First-principles data

Formula & Symmetry & Functional & Formation energy [eV/atom] & expt. \\
\hline
ordered Cd$_{0.75}$Zn$_{0.25}$Se & P-43m & r²SCAN+rVV10 & -0.74 & - \\
vysotskite (PdS) & P4$_2$/m & r2SCAN meta-GGA & -0.47 & formation enthalpy -75 kJ/mol \\